Calculated properties

We ran r²SCAN+rVV10 on the (110) facet of Tl₂ZnSiTe₄ in I4̄2m, No. 121 (remark: may be polar) and found that its surface energy γ is 0.6 J m-2. When CaBeAlSiSb in P3m1, No. 156 is calculated with DFT (r2SCAN), the bulk elastic modulus is 62 GPa. We ran Boltzmann equation in r²SCAN, with Al's mass set to 75 on AlSnAsO6 in P312 (temperature: 300, mass of: Al, mass: 75.0) and found that its relative coherence contribution to the lattice thermal conductivity at room temperature (BTE, r2SCAN, one element's mass changed) is 0.80 %, its Γ_4ph/Γ_total of heat-carrying phonons at room temperature (r2SCAN, BTE, mass of one element changed) is 1.9 %, its κ-weighted median phonon MFP at room temperature with mass substitution on one element (Boltzmann transport, r2SCAN meta-GGA) is 110.4 nm, its r2SCAN phonon thermal conductivity in the a direction at room temperature from Boltzmann transport theory with one element's mass artificially altered is 30.18 W/(m·K), its phonon thermal conductivity along the b axis at room temperature from r²SCAN Boltzmann transport calculations with the mass of one atomic species modified is 30.18 W/(m·K) and its phonon thermal conductivity in the c direction at room temperature from the BTE with r2SCAN force constants and one element assigned a different mass is 30.41 W/(m·K). We ran DFT (r2SCAN) on ErHg₂Cd in Fm3̄m, No. 225 and found that its phonon-limited resistivity at room temperature along the most conductive direction (r2SCAN) is 12.24 micro-ohm cm, its resistivity ratio of the least conductive to the most conductive direction at the r2SCAN level is 1.00, its electrical resistivity due to phonon scattering at 77 K, calculated with Ziman's formula and the r2SCAN functional is 2.79 micro-ohm cm, its temperature coefficient of the phonon-limited resistivity at room temperature in r2SCAN is 0.339 % per K, its Drude relaxation time at room temperature (r2SCAN) is 10.4 fs and its intraband plasma energy at the r2SCAN level is 6.21 eV.